Calculated properties

[LDA+SOC] Mo2GaC MAX phase in P63/mmc, -0.8% uniaxial strain along [0001]: DOS within ~0.2 eV of EF = 0.587 states/eV per atom
[HSE03] MgTaRuAu in F-43m: DOS within ~0.2 eV of EF = 0.589 states/eV per atom, avg. Fermi velocity vF = 4.637 10⁵ m/s
[DFT-LDA] UNiGa5 in P4/mmm (remark: not the ground state): DOS within ~0.2 eV of EF = 1.023 states/eV per atom, spin polarization ratio near the Fermi energy = 12.93 %, largest local spin magnetic moment μ_spin = 0.188 μB
[OFR2] Pt-Sn compound Pt7Sn in Fm-3m: DOS within ~0.2 eV of EF = 1.104 states/eV per atom